Compound & Symmetry & System & Theory & Result \\
\hline
Cl6IRb & No. 166 & - & SCAN & volume per atom 30.4 A^3/atom \\
CaGe2O5 & No. 2 & - & PBEsol0 & calculated largest E_g near the Fermi energy 5.555 eV; calculated occupied-unoccupied gap 5.555 eV \\
I6Pb5S2 & No. 12 & 2D slab, 2 ML & HSE12s & conduction-band effective mass 0.38 m0 \\
lanthanum lead iodide (La2PbI2) & No. 166 & neutral vacant La site (Va_La), cell size N_atoms = 35 & rVV10 & net μ_spin per cell 1 Bohr magnetons; maximum spin magnetic moment on a single atom 0.096 Bohr magnetons \\
C2InSeZr4 & No. 187 & - & PBEsol & N(E) within ~0.4 eV of E_F 0.257 states/eV per atom \\
WNi2 & - & (110) film, about 11 Å thick ({111} on the underlying cubic axes), with Pd for the outermost Ni & PBEsol & work function 5.32 eV \\
calcium tantalum niobium nitride (Ca3TaNb3N8) & No. 166 & substitutional P impurity at the N site (P_N) (3-fold site), 12.5% P substitution & r2SCAN & length of lattice vector a 6.403 Å; cell length c 17.33 Å; average of the 3 shortest interatomic distances from the doping site 2.508 Å; relative change in mean atomic volume 6.848 % \\
β-cristobalite silicon dioxide & No. 122 & substitutional Br impurity at the O site (Br_O), substituted fraction x = 1/16 & r²SCAN+D3(BJ)-ATM & net μ_spin per cell 1 Bohr magnetons; maximum spin magnetic moment on a single atom 0.087 Bohr magnetons \\